Calculated properties

Q: What does r2SCAN give for the (001) face of NaSO$_4$ [P$\bar{1}$] (d$_{slab}$ = 17.3 Å)?
A: The E$_{vac}$ − E$_{CBM}$ is 3.11 eV.

Task: estimate the r2SCAN result for the (11-20) surface of Ga3AlP2Sb2 [P3m1] (4.1 Å film).
Answer: E$_{vac}$ − E$_{CBM}$ 3.81 eV